Formula; Space group; System; Method; Result
N; P6_3/mmc, hexagonal; biaxially strained by +1% in the (0001) plane; HSE06+D3; effective mass of electrons 1.61 mₑ
CuFr2Cl5; P4/mmm, tetragonal; (001) in-plane biaxial strain of +1.5%, no out-of-plane cell relaxation; DFT-PBEsol; "DOS near EF (about ±0.2 eV) 0.512 states/eV per atom; spin polarisation of the electronic states near the Fermi level 49.14 %; elastic strain energy 0.698 meV/atom; avg. in-plane stress (+ = tension) 0.324 GPa"